First-principles data

When Bi4Sn2Pt5 [R-3m, No. 166] (element: Pt) is calculated with r2SCAN, with a core hole, the mean Pt 4f7/2 binding energy with a core hole is 71.78 eV and the range of the Pt 4f7/2 binding energies over the sites is 0.48 eV.
When Pt3GeSi5 [Imm2, No. 44] (element: Pt) is calculated with r2SCAN, with a core hole, the mean Pt 4f7/2 binding energy with a core hole is 73.63 eV and the range of the Pt 4f7/2 binding energies over the sites is 0.09 eV.
We ran r2SCAN, with a core hole on Pt4Pm2P3 [I-4m2, No. 119] and found that its mean Pt 4f7/2 binding energy with a core hole is 72.25 eV and its range of the Pt 4f7/2 binding energies over the sites is 0.16 eV.